Calculated properties

At the DFT-r2SCAN level, BaPd2Se4 (P21/m) shows a bulk modulus of 42 GPa. According to DFT-r2SCAN, orthorhombic LaNiAg (Pnma) has a bulk modulus of 77 GPa. At the DFT-r2SCAN level, an orthorhombic Fe₂NiB(111) slab (Pnma) shows a surface energy of 2.43 J/m2. At the r2SCAN+rVV10 level, CaB4 (P4/mbm) shows a calculated band gap of 0.00 eV. According to DFT-r2SCAN, trigonal SrSi₄O₉ (P321) has a volume of 11.3 Å³/atom. At the r2SCAN+rVV10 level, 1T-TiSe₂ shows a shear modulus of 25 GPa and a Young's modulus of 61 GPa. According to DFT-r2SCAN, tetragonal Pt₁₇Zn₄Sb₂Cl (P4mm) (spin polarization neglected) has a formation energy of -0.23 eV/atom. According to r2SCAN+U, monoclinic LiMn₂F₇ (C2/c) has a shear modulus of 32 GPa and a Young's modulus of 78 GPa.